Computed values

In2AuNi2(100) (No. 127), 13.7 Å slab by GGA-PBEsol => workfunction 4.3 eV
GaAuMg6, (100) surface slab, ~7 Å slab cut parallel to the {110} planes of the tetragonal parent structure by GGA-PBEsol => workfunction 3.9 eV
Sn6Cu5Au(11-20) (No. 148), 10.8 Å slab by r²SCAN+D3(BJ)-ATM+SOC => workfunction 4.5 eV
Ge3O4, (010) surface slab, thickness of about 12 Å, with substitution of the outermost O by Se by HSE06 (remark: doubtful) => workfunction 5.0 eV
Sn2V4Nb3(11-20) (No. 164), 6.7 Å slab by r²SCAN => workfunction 4.3 eV
SnInCu(110) (No. 216), 4.5 Å slab by GAM (remark: doubtful) => workfunction 4.0 eV
W3Ta, (010) surface slab, ~9 Å slab cut parallel to {110} of the cubic parent structure, with Mo occupying the outermost Ta sites by r²SCAN => workfunction 4.8 eV
Y3Mg2Ca(110) (No. 123), 5.3 Å slab by GGA-PBEsol => workfunction 3.2 eV
Al3Pt2Sr2(001) (No. 12), 12.9 Å slab by GGA-PBEsol => workfunction 3.4 eV
Au2Ti(101) (No. 139), 6.3 Å slab by HISS => workfunction 4.6 eV
Nb2Co2In (P4/mbm), (101) surface, 8.4 Å film by GGA-PBEsol => workfunction 4.0 eV
NiIr(001) (No. 141), 9.3 Å slab by MS-B86bl => workfunction 5.3 eV
Sc8C2O(110) (No. 12), 5.6 Å slab by GGA-PBEsol => workfunction 3.1 eV
HfYP2, (11-20) surface slab, thickness t ≈ 8 Å (ordered-cell indices), Dy substitution at the outermost Y sites by GGA-PBEsol => workfunction 3.8 eV
Ni5Mn(010) (No. 65), 5.2 Å slab by r²SCAN (remark: doubtful) => workfunction 4.7 eV
Ni5Pd4Fe4(100) (No. 87), 4.7 Å slab by AM05 => workfunction 4.3 eV